Calculated properties

At the transition-state theory on r²SCAN+rVV10 level, dichlorobis(cyclopentadienyl)hafnium adsorbed on a full inhibitor layer of bis(dimethylamino)dimethylsilane (bound by SiMe2(NMe2)2 + H* → SiC4H12N* + C2H7N; 2.1 per nm²), less one molecule per cell, on non-crystalline SiO$_2$ with 4.1 surface OH groups per square nanometer (surface cell area 1.45 nm², p = 10 Pa) (remark: not checked against measurements; one patch of a glass that a learned potential made; the reference layer relaxed to a lower form; the slab has a lower form; with estimated vibrations) shows a log10 of the equilibrium fractional coverage by the intact molecule at 250 °C, ignoring reactions of -6.3.
At the transition-state theory on optB88-vdW//r²SCAN+rVV10 level, bis(ethylcyclopentadienyl)ruthenium adsorbed on a full inhibitor layer of bis(dimethylamino)dimethylsilane (bound by SiMe2(NMe2)2 → SiC6H17N2* + ½ H2; 1.9 per nm²), less one molecule per cell, on clean Ru(0001) surface (surface cell area 1.57 nm², p = 10 Pa) (remark: not checked against measurements; with estimated vibrations) shows a log10 of the equilibrium fractional coverage by the intact molecule at 250 °C, ignoring reactions of -2.5.